Simulation summary

ωB97M-V//PBE0-D3(BJ) predicts that the gas-phase reaction BH2(NHMe) → BH3 + HN=CH2 (remark: not checked against measurements; the saddle lies below the separated products) has a one-step enthalpy of the transition state relative to the reactants at 298 K of 236.8 kJ/mol, a single-step barrier height in Gibbs free energy at 298 K and 1 bar of 237 kJ/mol, a single-step barrier height in Gibbs free energy at 500 K and 1 bar of 237 kJ/mol and a single-step barrier height in Gibbs free energy at 700 K and 1 bar of 237 kJ/mol.